{"formula": "amorphous BeO on Si", "xc": "r²SCAN with hybrid band edges", "remark": "a learned potential made the glass; this method failed its lab check", "conduction-edge offset (barrier for electrons) [eV]": 2.825, "valence-edge offset (barrier for holes) [eV]": 4.393}
{"formula": "ZrCo/SiGe(110) interface", "xc": "r²SCAN with HSE06 band edges", "remark": "this method failed its lab check", "n-type barrier height [eV]": 0.46, "p-type barrier height [eV]": 0.58}
{"formula": "Cr3Si/Si(111) interface", "xc": "r²SCAN with HSE06 band edges", "remark": "this method failed its lab check", "n-type barrier height [eV]": 0.47, "p-type barrier height [eV]": 0.65}
{"formula": "ScNiGa2 on GaN(10-10)", "xc": "r²SCAN with HSE06 band edges", "remark": "this method failed its lab check", "n-type barrier height [eV]": 1.06, "p-type barrier height [eV]": 2.09}
{"formula": "Pm-3m SrTl(110) on I41/amd YPO4(110)", "xc": "r²SCAN+rVV10 with HSE06 band edges", "remark": "this method failed a lab check: a barrier's change between two metals on one substrate", "n-type barrier height [eV]": 2.33, "p-type barrier height [eV]": 5.54}
{"formula": "MoRh3/ZnO(10-10) interface", "xc": "r²SCAN with HSE06 band edges", "remark": "this method failed its lab check", "n-type barrier height [eV]": 0.03, "p-type barrier height [eV]": 2.47}
{"formula": "VPt3/β-Ga2O3(010) interface", "xc": "r²SCAN with HSE06 band edges", "remark": "this method failed its lab check", "n-type barrier height [eV]": 0.43, "p-type barrier height [eV]": 3.75}
{"formula": "C49-TiSi2 on Si(001), with segregated Sc", "xc": "r²SCAN with HSE06 band edges", "remark": "this method failed its lab check", "n-type barrier height [eV]": 0.49, "p-type barrier height [eV]": 0.63}
{"formula": "CoSi(110) (P213) on top of InGaSb2(100) (P-4m2) [zincblende (110)]", "xc": "r²SCAN+rVV10 with HSE06 band edges", "remark": "this method failed a lab check: a barrier's change between two metals on one substrate", "n-type barrier height [eV]": -0.08, "p-type barrier height [eV]": 0.20}
{"formula": "Li3PO4(110)/W(110) interface", "xc": "r²SCAN+rVV10 with HSE06 band edges", "n-type barrier height [eV]": 4.31}
{"formula": "Er3Si5 on Si(001), with segregated Bi", "xc": "r²SCAN with HSE06 band edges", "remark": "this method failed its lab check; 4f levels left out", "n-type barrier height [eV]": 0.40, "p-type barrier height [eV]": 0.72}
{"formula": "VRh/Ge(111) interface", "xc": "r²SCAN with HSE06 band edges", "remark": "this method failed its lab check", "n-type barrier height [eV]": 0.56, "p-type barrier height [eV]": 0.09}
{"formula": "HfPd3/AlGaAs2(001) interface", "xc": "r²SCAN with HSE06 band edges", "remark": "this method failed its lab check", "n-type barrier height [eV]": 1.01, "p-type barrier height [eV]": 0.73}
{"formula": "Pmmn CuTe(001) on P42/nmc ZrO2(001)", "xc": "r²SCAN+rVV10 with HSE06 band edges", "remark": "this method failed a lab check: a barrier's change between two metals on one substrate", "n-type barrier height [eV]": 1.71, "p-type barrier height [eV]": 3.98}
{"formula": "NbPtSi/ZnO(000-1) interface", "xc": "r²SCAN with HSE06 band edges", "remark": "this method failed its lab check", "n-type barrier height [eV]": 0.22, "p-type barrier height [eV]": 2.28}
{"formula": "ScSi(111) (Cmcm) on top of SiC(110) (F-43m)", "xc": "r²SCAN+rVV10 with HSE06 band edges", "remark": "this method failed a lab check: a barrier's change between two metals on one substrate", "n-type barrier height [eV]": 0.69, "p-type barrier height [eV]": 1.54}
{"formula": "NbP(001) (I41md) on top of YN(100) (Fm-3m)", "xc": "r²SCAN+rVV10 with HSE06 band edges", "remark": "this method failed a lab check: a barrier's change between two metals on one substrate", "n-type barrier height [eV]": 0.21, "p-type barrier height [eV]": 0.86}
{"formula": "HfOs/GaN(0001) interface", "xc": "r²SCAN with HSE06 band edges", "remark": "this method failed its lab check", "n-type barrier height [eV]": 0.67, "p-type barrier height [eV]": 2.49}
{"formula": "Ni2Si(100) (Pnma) on top of CaF2(111) (Fm-3m)", "xc": "r²SCAN+rVV10 with HSE06 band edges", "remark": "this method failed a lab check: a barrier's change between two metals on one substrate", "n-type barrier height [eV]": 3.09, "p-type barrier height [eV]": 6.40}
{"formula": "TiSi on Si(001), with segregated Sb", "xc": "r²SCAN with HSE06 band edges", "remark": "this method failed its lab check", "n-type barrier height [eV]": 0.33, "p-type barrier height [eV]": 0.79}
{"formula": "Ir2Si/Si(111) interface, with interfacial S", "xc": "r²SCAN with HSE06 band edges", "remark": "this method failed its lab check", "n-type barrier height [eV]": 0.64, "p-type barrier height [eV]": 0.48}
{"formula": "HfIr3/GaN(0001) interface", "xc": "r²SCAN with HSE06 band edges", "remark": "this method failed its lab check", "n-type barrier height [eV]": 1.01, "p-type barrier height [eV]": 2.14}
{"formula": "Ta6S(001) (C2/c) on top of Y3GaO6(110) (Cmc21)", "xc": "r²SCAN+rVV10 with HSE06 band edges", "remark": "this method failed a lab check: a barrier's change between two metals on one substrate", "n-type barrier height [eV]": 1.33, "p-type barrier height [eV]": 4.11}
{"formula": "Zr2Rh on 6H-SiC(000-1)", "xc": "r²SCAN with HSE06 band edges", "remark": "this method failed its lab check", "n-type barrier height [eV]": 1.50, "p-type barrier height [eV]": 1.41}
{"formula": "Ag3Sn(001) (Pmmn) on top of RbCl(100) (Fm-3m)", "xc": "r²SCAN+rVV10 with HSE06 band edges", "remark": "this method failed a lab check: a barrier's change between two metals on one substrate", "n-type barrier height [eV]": 2.55, "p-type barrier height [eV]": 3.74}
{"formula": "Dy/Cd2SeTe(001) interface", "xc": "r²SCAN with HSE06 band edges", "remark": "this method failed a lab check: a barrier's change between two contacts on one III–V crystal; this method failed a lab check: a barrier's change between two nitrides or other such compounds on Si or Ge; 4f levels left out", "n-type barrier height [eV]": -0.31, "p-type barrier height [eV]": 1.40}
{"formula": "tetragonal zirconia-structured ZrO2(001)/Fe(110) interface", "xc": "r²SCAN+rVV10 with HSE06 band edges", "n-type barrier height [eV]": 1.24}
{"formula": "Im-3m Cs(111) on Pnma SrZnO2(001)", "xc": "r²SCAN+rVV10 with HSE06 band edges", "remark": "this method failed a lab check: a barrier's change between two metals on one substrate", "n-type barrier height [eV]": 0.24, "p-type barrier height [eV]": 3.62}
{"formula": "ScNiSi/InAs(110) interface", "xc": "r²SCAN with HSE06 band edges", "remark": "this method failed its lab check", "n-type barrier height [eV]": -0.56, "p-type barrier height [eV]": 0.81}
{"formula": "Co/c-BN(110) interface", "xc": "r²SCAN with HSE06 band edges", "remark": "this method failed its lab check", "n-type barrier height [eV]": 3.06, "p-type barrier height [eV]": 2.72}
{"formula": "WN/AlN(000-1) interface", "xc": "r²SCAN with HSE06 band edges", "remark": "this method failed its lab check", "n-type barrier height [eV]": 2.62, "p-type barrier height [eV]": 2.99}
{"formula": "ScAl3 on InGaP2(001)", "xc": "r²SCAN with HSE06 band edges", "remark": "this method failed its lab check", "n-type barrier height [eV]": 0.73, "p-type barrier height [eV]": 1.01}